According to r2SCAN, delta-UO₃ has a formation energy of -3.2 eV per atom. In experiments on it, the formation enthalpy is -291.5 kcal/mol (δ, cubic, 298 K).
At the r2SCAN+rVV10 level, CsBS₂ [No. 15] shows a formation energy of -1.0 eV per atom.
According to PBE, Cs₂Ba₈Pt₃Au₇ [No. 38] has a formation energy of -0.7 eV per atom.
At the r2SCAN level, K₂Cu₉S₆ [No. 25] shows a formation energy of -0.5 eV per atom.
At the r2SCAN+rVV10 level, CaZnOS [No. 186] shows a formation energy of -2.1 eV per atom.
According to r2SCAN, Th5O6Se4 [I4/mmm] has a formation energy of -3.4 eV per atom.
At the LDA level, K₂LuYO₄ [No. 10] shows a formation energy of -3.1 eV per atom.
At the r2SCAN+rVV10 level, ThO [No. 129] shows a formation energy of -2.8 eV per atom.
According to HSE06+D3, PbCl₂ [No. 164] has a formation energy of -1.2 eV per atom. In experiments on PbCl2 (PbCl2 structure, Pnma), the formation enthalpy is -359.6 kJ/mol.
At the r2SCAN level, DyCu₂Si₂ [No. 139] shows a formation energy of -0.6 eV per atom.
According to r2SCAN, UFe8Al4 [I4/mmm] has a formation energy of -0.1 eV per atom.
According to r2SCAN, Ba₂Cu₇Se₆ [No. 38] has a formation energy of -0.8 eV per atom.
According to r2SCAN, ThNiSb [No. 62] has a formation energy of -0.8 eV per atom.
At the r2SCAN level, CsLi₂Sb [No. 194] shows a formation energy of -0.7 eV per atom.
At the r2SCAN+rVV10 level, CsIr2P2 [I4/mmm] shows a formation energy of -0.8 eV per atom.
According to r2SCAN, Pd₂Pt₃Ga [No. 8] has a formation energy of -0.3 eV per atom.